First-principles data

With r2SCAN, we obtain for a (210)-oriented Ni$_{4}$HfAs$_{2}$ surface (space group No. 136) (spin-unpolarized) a work function φ of 4.35 eV.
Calculations on IrSb$_{2}$ (space group No. 14) with the RPA on the bulk modulus (on r2SCAN's orbitals) yield a B$_{0}$ (RPA) of 124 GPa.
Calculations on a (312)-oriented BeTa$_{2}$ surface (space group No. 140) with r2SCAN yield a work function φ of 4.31 eV.
Calculations on Cu$_{6}$Ca$_{5}$O$_{12}$ (space group No. 13) with PBEsol+DMFT at 600 K, paramagnetic yield a DMFT instantaneous local magnetic moment of 0.938 Bohr magnetons, a long-time local moment from DMFT of 0.82 Bohr magnetons and a paramagnetic DMFT band gap of 0.0 eV.
Calculations on V4Al2CN (space group P-3m1) with derived from ABINIT (r2SCAN) and from the RPA on formation and cohesion (on r2SCAN's orbitals) yield a random-phase approximation energy of formation relative to the DFT value of 0.052 eV per atom.
With r2SCAN, we obtain for a (112)-oriented Ga$_{2}$Co$_{5}$Mn surface (space group No. 123) a surface energy γ of 2.08 J m-2.
With r2SCAN, we obtain for Au$_{4}$CeBaGe$_{4}$ (space group No. 123) (remark: the magnetic order is undecided) a total magnetic moment per atom of 0.00 Bohr magnetons per atom.
Calculations on SiSe (space group No. 62) with HSE06 yield a calculated E$_{g}$ of 0.41 eV.
Calculations on PbAg$_{8}$Na$_{3}$ (space group No. 160) with r2SCAN yield an average volume per atom of 20.8 Å3/atom.
With the RPA on formation and cohesion (on r2SCAN's orbitals), we obtain for Pd$_{2}$MgCa$_{2}$ (space group No. 71) a cohesive energy in the random-phase approximation of 2.96 eV per atom and a RPA-calculated E$_{form}$ of -0.638 eV per atom.
Calculations on K2HgSnSe4 (space group I-42m) with HSE06 yield a calculated minimum direct energy gap of 2.44 eV and a calculated SOC-corrected band gap of 2.30 eV. As measured, K2HgSnSe4 (tetragonal) has a band gap of 2.01 eV.
With r2SCAN, we obtain for a (201)-oriented CaSr$_{3}$S$_{4}$ surface (space group No. 65) a surface energy γ of 0.46 J m-2.